Simulation summary

With PBEsol+U, we obtain for Ba4AlFeNb2O12 (Amm2) (+1.5% uniaxial strain along [010]) a magnetic moment of 0.25 μB per atom.